Calculated properties

gas-phase dissociation Ru(iPrCp)⁻ → Ru + iPrCp⁻ by ωB97M-V//ωB97X-D3(BJ) (remark: not checked against measurements; a ground state's spin is unsure; an atom's spin-orbit lowering may be too small) => E_diss at 0 K 1.99 eV
gas-phase dissociation InMe2(OtBu)⁺ → InMe2 + OtBu⁺ (rearranged) by ωB97M-V//ωB97X-D3(BJ) (remark: not checked against measurements) => E_diss at 0 K 1.26 eV
fragmentation of gas-phase Ru(CO)(NH3)⁺ to NH3⁺ and neutral Ru(CO) by ωB97M-V//ωB97X-D3(BJ) (remark: not checked against measurements; a ground state's spin is unsure) => E_diss at 0 K 4.81 eV
unimolecular decomposition InF(NH2)⁻ → NH2 + InF⁻ in vacuum by ωB97M-V//ωB97X-D3(BJ) (remark: not checked against measurements) => E_diss at 0 K 3.03 eV
the gas-phase dissociation FeF(CO)2⁻ → FeF(CO)⁻ + CO by ωB97M-V//ωB97X-D3(BJ) (remark: not checked against measurements; unsure, as CCSD(T) disagrees; spin-contaminated) => E_diss at 0 K 1.12 eV
BF(OH) + F⁺ dissociation channel of isolated BF2(OH)⁺ by ωB97M-V//ωB97X-D3(BJ) (remark: not checked against measurements) => E_diss at 0 K 11.85 eV
gas-phase dissociation MgH(OEt)⁻ → MgH⁻ + OEt by ωB97M-V//ωB97X-D3(BJ) (remark: not checked against measurements; a structure keeps a stray imaginary mode) => E_diss at 0 K 3.39 eV
gas-phase dissociation Si(OH)2(OEt)⁻ → Si(OH)2 + OEt⁻ by ωB97M-V//ωB97X-D3(BJ) (remark: not checked against measurements) => E_diss at 0 K 2.55 eV
gas-phase dissociation HfCp2Cl⁺ → HfCp2 + Cl⁺ by ωB97M-V//ωB97X-D3(BJ) (remark: not checked against measurements; a ground state's spin is unsure) => E_diss at 0 K 12.62 eV
the gas-phase dissociation ZrCpMe3⁻ → ZrMe3⁻ + Cp by ωB97M-V//ωB97X-D3(BJ) (remark: not checked against measurements) => E_diss at 0 K 4.14 eV
PbF2 + O⁺ dissociation channel of isolated PbOF2⁺ by ωB97M-V//ωB97X-D3(BJ) (remark: not checked against measurements) => E_diss at 0 K 3.36 eV
Cu(PF3)⁺ → Cu⁺ + PF3 (gas phase) by ωB97M-V//ωB97X-D3(BJ) (remark: not checked against measurements) => E_diss at 0 K 1.60 eV
gas-phase dissociation CuH(acac)⁻ → Cu(acac) + H⁻, acac: acetylacetonato by ωB97M-V//ωB97X-D3(BJ) (remark: not checked against measurements; the double hybrid and the other functionals disagree) => E_diss at 0 K 3.05 eV
gas-phase dissociation Hf(vinyl)Cl3⁻ → HfCl3 + C2H3⁻ by ωB97M-V//ωB97X-D3(BJ) (remark: not checked against measurements) => E_diss at 0 K 3.98 eV
gas-phase dissociation MoEt⁻ → Mo⁻ + C2H5 by ωB97M-V//ωB97X-D3(BJ) (remark: not checked against measurements) => E_diss at 0 K 1.79 eV
gas-phase dissociation Mo(MeCp)(CO)2⁺ → Mo(CO)2⁺ + MeCp by ωB97M-V//ωB97X-D3(BJ) (remark: not checked against measurements; a ground state's spin is unsure) => E_diss at 0 K 4.40 eV
gas-phase dissociation Hf(NEtMe)3⁻ → Hf(NEtMe)2 + NEtMe⁻ by ωB97M-V//ωB97X-D3(BJ) (remark: not checked against measurements; more diffuse functions might bind the anion more) => E_diss at 0 K 3.28 eV
unimolecular decomposition of the free CClI2 cation to I + CClI⁺ by ωB97M-V//ωB97X-D3(BJ) (remark: not checked against measurements) => E_diss at 0 K 2.66 eV
the gas-phase dissociation SbH2(OiPr)⁺ → SbH(OiPr) + H⁺ by ωB97M-V//ωB97X-D3(BJ) (remark: not checked against measurements; the ion is at best metastable) => E_diss at 0 K 7.39 eV
LuO + Cl⁺ dissociation channel of isolated LuOCl⁺ by ωB97M-V//ωB97X-D3(BJ) (remark: not checked against measurements) => E_diss at 0 K 8.88 eV
gas-phase dissociation SiMe(SH)⁺ → SiMe + SH⁺ by ωB97M-V//ωB97X-D3(BJ) (remark: not checked against measurements) => E_diss at 0 K 6.01 eV
unimolecular gas-phase decomposition of the rearranged CoBr3 monocation to CoBr2 + Br⁺ by ωB97M-V//ωB97X-D3(BJ) (remark: not checked against measurements) => E_diss at 0 K 3.22 eV
the gas-phase dissociation NHF⁻ (in loosely held pieces) → NF⁻ + H by ωB97M-V//ωB97X-D3(BJ) (remark: not checked against measurements) => E_diss at 0 K 4.12 eV
the gas-phase dissociation EtCOMe⁺ → CH3C(O)CH2⁺ (rearranged) + CH3, parent molecule: 2-butanone by ωB97M-V//ωB97X-D3(BJ) (remark: not checked against measurements) => E_diss at 0 K 0.93 eV
the gas-phase dissociation CF2ClBr⁻ → CFClBr + F⁻ by ωB97M-V//ωB97X-D3(BJ) (remark: not checked against measurements) => E_diss at 0 K 2.61 eV
the gas-phase dissociation Al(OMe)2⁺ → Al(OMe)⁺ + OCH3 by ωB97M-V//ωB97X-D3(BJ) (remark: not checked against measurements) => E_diss at 0 K 4.60 eV
gas-phase dissociation ZnMe(SH)⁻ → ZnMe⁻ + SH by ωB97M-V//ωB97X-D3(BJ) (remark: not checked against measurements) => E_diss at 0 K 2.92 eV
the gas-phase dissociation Htfac⁺ (rearranged) → CH3C(O)CHCCF3 + OH⁺, parent molecule: trifluoroacetylacetone (enol) by ωB97M-V//ωB97X-D3(BJ) (remark: not checked against measurements) => E_diss at 0 K 8.85 eV
gas-phase dissociation Zn(NEtMe)⁺ → Zn⁺ + NEtMe by ωB97M-V//ωB97X-D3(BJ) (remark: not checked against measurements; the ion is at best metastable) => E_diss at 0 K 2.59 eV
the gas-phase dissociation PO2Br⁺ → POBr⁺ + O by ωB97M-V//ωB97X-D3(BJ) (remark: not checked against measurements) => E_diss at 0 K 3.73 eV
gas-phase elimination of an atomic oxygen anion from SnO(OH)2⁻ to leave Sn(OH)2 by ωB97M-V//ωB97X-D3(BJ) (remark: not checked against measurements) => E_diss at 0 K 3.03 eV
gas-phase dissociation AlEtCl2⁺ → AlCl2⁺ + C2H5 by ωB97M-V//ωB97X-D3(BJ) (remark: not checked against measurements) => E_diss at 0 K 1.62 eV